{"formula": "Hf6BBi2", "sg": "P-62m", "xc": "r²SCAN", "volume [Å³/atom]": 21}
{"formula": "C16H14N4O3S", "sg": "P-1", "xc": "r2SCAN+rVV10", "volume [Å³/atom]": 10}